DFT results

Formula & Symmetry & Theory & Remark & Hole mass (harmonic mean over directions) [m_e] \\
\hline
Mg₄S₃O₅ & R3 & DFT-LDA & doubtful & 3.042 \\